P occupying Al sites at a symmetric tilt boundary in CsCl-type RuAl (Σ = 5, boundary plane (310), tilt axis [001]), GB solute coverage = 1.18 atoms nm⁻²
functional: r2SCAN
minimum P–Ru separation: 2.29 Å
minimum P–Al separation: 2.81 Å
Bader charge qB of the P impurity: -0.30 e
additional expansion perpendicular to the boundary plane vs. the clean boundary: -0.03 Å